A C atom (in C2H6GaO; bonded to 2 H, C and Ga) of the adsorbed product of the step O-GaEt2* + H2O → O-GaEt(OH)* + C2H6 (earlier: GaEt3 binds at O-H and loses Et as C2H6) on hydroxylated (-111) surface of monoclinic HfO2 with 2.3 terminal and 2.3 bridging OH groups per nm² (coverage 0.76 per nm²) was studied in PBEsol ΔSCF on r2SCAN+rVV10 geometries (remark: its lab check passed, but had no case like this; the product may have lower forms), where its core-level C 1s binding energy (from the vacuum level of the adsorbate-free surface, calibrated to one measured line) equals 289.69 eV.
Within r2SCAN ΔSCF on r2SCAN+rVV10 geometries, a C atom (bonded to 3 H and N) of intact adsorbed HNEtMe on adsorbate-free Cu(111) (coverage 1.14 per nm²) (remark: its lab check passed, but had no case like this) is found to have a core-level C 1s binding energy (from the Fermi level, calibrated to one measured line) of 285.81 eV.